With GGA-PBE, we obtain for Th<sub>2</sub>IrTe (space group P6<sub>3</sub>/mmc, hexagonal) an enthalpy of formation of -1.14 eV atom⁻¹.
Calculations on Li<sub>2</sub>SrSn (space group Fm-3m, cubic) with r²SCAN yield an enthalpy of formation of -0.55 eV atom⁻¹.
Calculations on Ho<sub>3</sub>Ag<sub>2</sub>F<sub>11</sub> (space group Pm, monoclinic) with r²SCAN yield an enthalpy of formation of -3.64 eV atom⁻¹.
Calculations on PbTa<sub>2</sub>S<sub>2</sub> (space group P-6m2, hexagonal) with r²SCAN+rVV10 yield an enthalpy of formation of -0.41 eV atom⁻¹.
With r²SCAN, we obtain for YbMgPb (space group Pnma, orthorhombic) an enthalpy of formation of -0.53 eV atom⁻¹.
With r²SCAN, we obtain for MoPt<sub>3</sub> (space group Pmmm, orthorhombic) an enthalpy of formation of -0.27 eV atom⁻¹.
With r²SCAN, we obtain for AgMgGaTe<sub>3</sub> (space group Cm, monoclinic) an enthalpy of formation of -0.55 eV atom⁻¹.
Calculations on Ca<sub>2</sub>Mg<sub>4</sub>As<sub>3</sub>P (space group P3m1, trigonal) with r²SCAN+rVV10 yield an enthalpy of formation of -1.14 eV atom⁻¹.
Calculations on Cs2CaCl4 (space group I4/mmm) with r²SCAN yield an enthalpy of formation of -2.52 eV atom⁻¹.
Calculations on YFe<sub>4</sub>Si<sub>4</sub> (space group P4/nmm, tetragonal) (NM calculation) with r²SCAN yield an enthalpy of formation of -0.40 eV atom⁻¹.
Calculations on LiCu<sub>3</sub>Se<sub>3</sub> (space group P2<sub>1</sub>/m, monoclinic) with r²SCAN+rVV10 yield an enthalpy of formation of -0.41 eV atom⁻¹.
With r²SCAN, we obtain for Li<sub>4</sub>Mg<sub>2</sub>Os<sub>2</sub>O<sub>9</sub> (space group C2/m, monoclinic) an enthalpy of formation of -1.93 eV atom⁻¹.